Simulation summary

Compound; Space group; System; Functional; Result
C₁₂H₃₆Br₂P₄Tc; I-42m, tetragonal; -; rev-vdW-DF2; net spin moment 0.02 μB/atom
RuIn3; P42/mnm; -1.6% uniaxial strain along [100]; r2SCAN meta-GGA; volume 22.4 Å³ per atom
Zn₂RuTi₃; I4/mmm, tetragonal; I4/mmm ordering, 67% unlike pairs; PET-OMat-S (machine-learned potential); volume 15.3 Å³ per atom
ZrVCu2Si4; P4mm; -; PBEsol+DMFT; "largest screened d-shell local moment in the paramagnetic phase 0.144 μ_B; max. instantaneous d moment 1.837 μ_B; quasiparticle mass renormalisation 1.111"
GaIn₂Zn₂Ge; P-1, triclinic; P-1 ordering, 33% unlike pairs; DFT (PBEsol); "density of electronic states g(E) within roughly 0.4 eV on either side of the Fermi level 0.354 states/eV per atom; energy per atom referenced to the P1 atomic arrangement 1.524 meV atom⁻¹"
AuNi₆Pt; P4/mmm, tetragonal; (001) plane strained biaxially by -2.25%; DFT (PBEsol); net spin moment 0.47 μB/atom
GaHg₂NaO₄; I-42m, tetragonal; -; DFT (PBEsol); "Hill-averaged shear modulus G_H 14.76 GPa; modulus of elasticity (Hill average) 41.68 GPa; c11 110.5 GPa; c12 76.11 GPa; c13 77.29 GPa; c33 74.35 GPa"
TeSO₄; C2/c, monoclinic; at 8 GPa; r2SCAN meta-GGA; calculated E_g 2.81 eV